Computed values

- tetragonal Pb4SnSe5 (I4/mmm), +0.8% isotropic strain within the (001) plane: DFT (PBEsol) (001) out-of-plane strain -0.129 %
- tetragonal ZrTiNbN3 (I4mm), -0.5% isotropic strain within the (001) plane: DFT (PBE) (001) out-of-plane strain 0.238 %
- tetragonal Mn3Fe3GaGe (P4mm), +0.75% isotropic strain within the (001) plane: DFT (PBE) (001) out-of-plane strain -1.051 %
- tetragonal In5AlN6 (P-4m2), +1.5% isotropic strain within the (001) plane: DFT (r2SCAN) (001) out-of-plane strain -2.007 %
- tetragonal ordered In0.5Ga0.5N (P-4m2), -2% isotropic strain within the (001) plane: DFT (PBE) (001) out-of-plane strain 2.199 %
- TiMoCoAu (P4mm), -1.6% biaxial strain in the (001) plane: DFT (PBE) (001) out-of-plane strain 2.171 %
- trigonal InTe2 (P-3m1), -2% isotropic strain within the (001) plane: DFT (PBE) (001) out-of-plane strain 2.352 %
- TlAl2CAs (P4mm), +2% biaxial strain in the (001) plane: DFT (PBEsol) (001) out-of-plane strain -2.180 %
- tetragonal KCuTiN2 (P-4m2), -0.5% isotropic strain within the (001) plane: DFT (PBEsol) (001) out-of-plane strain 0.211 %
- scheelite-type yttrium chromate(V), -2% isotropic strain within the (001) plane: DFT (PBE) (001) out-of-plane strain 2.063 %
- tetragonal Cs2Pb2Cl3Br3 (P-4m2), +3% isotropic strain within the (001) plane: DFT (PBE) (001) out-of-plane strain -0.876 %
- La2AgZnSb4 (P-4m2), -1% biaxial strain in the (001) plane: DFT (r2SCAN) (001) out-of-plane strain 1.060 %